Crystal	Symmetry	Functional	Result
tetragonal intermetallic MgCrIr2	P4/mmm, #123	r2SCAN meta-GGA	average chromium spin moment with its induced spin polarisation included 2.3 μ_B
cubic intermetallic RhInSn	F-43m, #216	r2SCAN meta-GGA	Rh 4d PDOS at EF (states/eV/Rh atom) 0.52; In 5s PDOS at EF (states/eV/In atom) 0.062; In 5p PDOS at EF (states/eV/In atom) 0.30; Sn 5s PDOS at EF (states/eV/Sn atom) 0.066; Sn 5p PDOS at EF (states/eV/Sn atom) 0.40
ErCo2Ge2	I4/mmm	r2SCAN meta-GGA	Vzz(Co) 2.06 ×10²¹ V/m²; cobalt electric field gradient (EFG) asymmetry parameter 0.97; Co quadrupolar coupling magnitude 21.0 MHz; max. NQR freq. (Co) 4.03 MHz; Vzz(Ge) 7.44 ×10²¹ V/m²; germanium electric field gradient (EFG) asymmetry parameter 0.06
ZrTiPd	I4mm	r2SCAN meta-GGA	plasma frequency 4.14 eV; root mean square (RMS) electron velocity on the Fermi surface 3.89 ×10⁵ m/s; ρλ 12.4 ×10⁻¹⁶ Ω m²; minimum plasma frequency 3.79 eV; maximum plasma frequency 4.31 eV; resistivity–mean free path product along the best axis 11.8 ×10⁻¹⁶ Ω m²